Computed values

iron cobalt silicide (Fe3Co4Si) (I4/mmm)
functional: r2SCAN meta-GGA
largest atomic moment: 3.13 μB
magnetisation: 2.04 T
size of the spin polarisation at Fermi level: 27 %
lead of parallel spins over the best other order: 201 meV per magnetic atom